First-principles data

Al6P5As (P-4m2) by r2SCAN => ΔH_f -0.7 eV/atom
ordered ZnGe0.5Si0.5Sb1.5P0.5 (P1, #1) by optB88-vdW (remark: doubtful: the gap is so narrow that the bands may be inverted) => electron band mass 0.14 m_e
F3HSi (Cmc21, #36), at 6 GPa by HSE06+D3 => theoretical E_g^dir 10.20 eV
CdSe3Zn2 (P3m1, #156), at 1.5 GPa by WC => V/N 24 Å3/atom
MnSb2 (I4/mcm) by HISS (remark: doubtful) => spin polarisation in the vicinity of the Fermi level 6.54 %
ordered Mg0.25Hg0.75S (P3m1, #156), +4.5% shear strain between [1-100] and [0001] by HSE06 => softest optical mode frequency at q = 0 (negative if unstable) 24.20 cm-1
CaCoO8S2 (C2/m, #12) by LAK => max. atomic spin moment m_s 2.757 μB
AlCu2Mg (C2/m, #12) by r2SCAN => theoretical bandgap energy 0.0 eV
RuTi5 (P4/mmm, #123) by HSE06 (remark: doubtful: it includes the strain energy of another functional's geometry) => ΔH_f -0.3 eV/atom
BiCo4Mn4Sb3 (P-43m, #215) by TM (remark: doubtful: it includes the strain energy of another functional's geometry) => ΔH_f 0.0 eV/atom
AlLaS6Sb2 (R3m, #160) by PET-OMAD-S+D3(BJ) (machine-learned potential) => ΔH_f -0.9 eV/atom
ordered Mg0.375Cd0.125Zn0.5S (P3m1, #156) by PBEsol+D3 => hole effective mass (harmonic mean over directions) 0.610 m_e
F4Ra4SeTe (Cmmm, #65) by r2SCAN => highest zone-center phonon frequency of the computed cell 270.9 cm-1, energy of mixing ΔE_mix (reference states: Ra2TeF2 and Ra2SeF2, both in space group I4/mmm) 9.487 meV/atom
CCoMgNi2 (P4/mmm, #123) by rVV10 => near-Fermi-level density of states (DOS, window half-width ≈ 0.4 eV) 0.691 states/eV per atom
MgO5Sn2 (Cmcm, #63) by HSE06 => theoretical bandgap energy 3.6 eV
Cs2PdS2 (Immm) by r2SCAN+D3(BJ)-ATM => ε_s 9
beta-Ge3N4 (P63/m), -2% biaxial strain in the (10-10) plane by r2SCAN => c lattice constant 3.019 Å, crystal density 5.400 g/cm^3, average distance from each atom to its closest neighbor 1.818 Å, min. N–1NN distance 1.814 Å, longest N bond length in the first coordination shell 1.843 Å, strain perpendicular to the (10-10) plane 1.638 % [experiment: unstrained Ge3N4 (hexagonal): density = 5.25 g/cm³ (powder, 298 K); unstrained Ge3N4 (β, P63/m): a = 8.038, c = 3.074 Å]
1T-HfS2 (P-3m1, #164) by GW (G₀W₀@PBE) => theoretical E_g^dir 2.948 eV
V3WGa2C2 (P3m1) by PET-OMat-S (machine-learned potential) => bulk elastic modulus 175 GPa
BaBi2Mn2 (I4/mmm, #139), at 0.5 GPa by PBEsol (remark: without LO-TO splitting) => highest phonon wavenumber at q = 0 (without LO–TO splitting) 193 cm-1
Rb2S4ScY (P-3m1, #164), on the lattice of Cs2YScS4 by HSE03 => theoretical bandgap energy 2.8 eV
HfZr2S2Se4 (P3m1), +1.5% biaxial strain in the (0001) plane, other dimensions held by rev-vdW-DF2 => E_strained − E_unstrained 5.003 meV/atom, mean in-plane stress σ_∥ (positive = tensile) 2.145 GPa
NaAu3ZrTe4 (P-43m) by r2SCAN0 => theoretical bandgap energy 2.1 eV
In2Al2PN3 (P3m1) by PET-OMAD-S (machine-learned potential) => V/N 15 Å3/atom
Al2GaN3 (P31m, #157) by r2SCAN => ΔH_f -1.3 eV/atom
Y3Mg2In (P4/mmm) by PET-OMAD-S (machine-learned potential) => V/N 26 Å3/atom
GeLi2O4Rb2 (C2/m, #12) by r2SCAN => crystal density 4.787 g/cm^3, average distance from each atom to its closest neighbor 2.076 Å, unit cell dimension a 11.71 Å, lattice parameter b 3.193 Å, c lattice constant 6.312 Å, angle β between the conventional lattice vectors a and c 109.0 degrees
AlN6Sc5 (P-3m1, #164) by PET-OMAD-S (machine-learned potential) => ΔH_f -1.9 eV/atom
AlSe (R-3m, #166) by HSE06+D3 => V/N 25 Å3/atom
Au3KNa2P2 (R-3m, #166), +3% shear strain between [1-100] and [0001] by PET-MAD-S 1.6 (machine-learned potential) => E_strained − E_unstrained 1.033 meV/atom, shear component of the stress tensor 0.478 GPa
AlO6RuSr2 (Fm-3m, #225), +1% biaxial strain in the (001) plane by PBEsol (remark: not the ground state) => near-Fermi-level density of states (DOS, window half-width ≈ 0.2 eV) 0.316 states/eV per atom, spin polarisation in the vicinity of the Fermi level 10.75 %, max. atomic spin moment m_s 1.333 μB, E_strained − E_unstrained 2.234 meV/atom, mean in-plane stress σ_∥ (positive = tensile) 3.162 GPa
N3Ta4 (I4/mmm, #139), +2.4% uniaxial strain along [001], other dimensions held by r2SCAN (remark: without LO-TO splitting) => highest phonon wavenumber at q = 0 (without LO–TO splitting) 559 cm-1